DFT-r2SCAN run on NiPd3Te6 (space group Cm), lattice parameters set to Pd3PtTe6 values finished: density of states within about 0.2 eV of the Fermi level = 0.409 states/eV per atom
DFT (LDA) run on TaNi (space group Pm-3m) (remark: doubtful: the cell is unstable against strain in DFT) finished: elastic constant C11 = 216.6 GPa, elastic constant C12 = 260.2 GPa, elastic constant C44 = 35.67 GPa
DFT-r2SCAN run on ordered In0.8Al0.2P0.8Sb0.2 (space group Imm2) finished: longest distance from Sb to its first shell of neighbours = 2.759 Å
mBEEF run on MoRu3Co2 (space group P-6m2) (remark: doubtful) finished: volume = 12.9 Å³/atom